Computed values

compound & space group & system & method & result \\
\hline
TaWRu3Co3 & P4mm & - & MACE-MPA-0 (machine-learned potential) & shear modulus (VRH average) 128.7 GPa; Young's modulus (Voigt–Reuss–Hill average) 333.7 GPa; C11 384.3 GPa; C12 201.7 GPa; C13 215.9 GPa; C33 425.2 GPa \\
Ni2LuLaO6 & No. 44 & spin-unpolarized & DFT (LDA) & electronic density of states near the Fermi level (within about 0.2 eV) 0.399 states/eV per atom \\